ωB97X-D3(BJ) run on the gas-phase ligand exchange ReF6 + AlCl3 → ReClF5 + AlCl2F finished: length of the new rhenium–chlorine bond in the first reaction product = 2.24 Å, Mayer bond order of the new Re-Cl bond in the first product = 1.22, charge on Re in the first product from Hirshfeld population analysis = 0.84 e, interatomic distance R(Al-F) of the newly created bond in the second product = 1.64 Å, BO_Mayer(Al–F) of the new bond in product 2 = 1.15, Hirshfeld atomic charge of Al in the second reaction product = 0.64 e
ωB97X-D3(BJ) run on homogeneous gas reaction ReCl5 + SiH2 → Re(SiH2Cl)Cl4 (bond insertion) (remark: the bond is only partly broken in the product) finished: r_Re–Cl (broken bond, product geometry) = 2.69 Å, Mayer bond order (MBO) of the cleaved Re–Cl bond in the product = 0.32, length of the newly formed Re–Si bond in the product = 2.43 Å, product Mayer bond order for the newly created Re–Si bond = 0.89, length of the newly formed Si–Cl bond in the product = 2.08 Å, product Mayer bond order for the newly created Si–Cl bond = 1.01